When Al5GaN6 in P31m is calculated with PBEsol (remark: without LO-TO splitting), the highest optical phonon frequency at Γ is 723 cm-1.